DFT results

tetragonal As1 Na1 Zn1 (P4/nmm) by TASK => theoretical Eg 1.44 eV
monoclinic Al1 Ga2 La1 Sb4 (C2/m) by DFT (r2SCAN) => theoretical Eg 0.00 eV